Within RPBE, Ru on the Si site at the (112)[1-10] symmetric tilt grain boundary in C11b MoSi2 (0.82 nm² per solute atom) (remark: not checked against measurements; the solute relaxes over 1 Å off that site) is found to have a segregation energy from a substitutional site in bulk MoSi2 (negative if bound) (most stable site) of -2.42 eV.
C substituting for Si at the coincidence interface of tetragonal MoSi2(110) with β-Si3N4(0001) (one solute atom per 0.53 nm², matched at 3:1 surface cells, rotated by 29.9°, Si3N4 strained by 3.1% and 2.8%) was studied in r2SCAN meta-GGA (remark: not checked against measurements; an idealized interface, with no sites tried inside the Si3N4; the solute relaxes over 1 Å off that site), where its segregation energy from a substitutional site in bulk MoSi2 (negative if bound) (most stable site) equals -2.59 eV.